First-principles data

[rev-vdW-DF2] H adatom on Rh(211) precovered with 11.2 H atoms per nm², 1.78 nm² surface supercell (remark: this method missed its lab check on clean surfaces; the clean surface's cell may differ in width): adsorption energy difference from the bare surface (positive if weaker) = 0.12 eV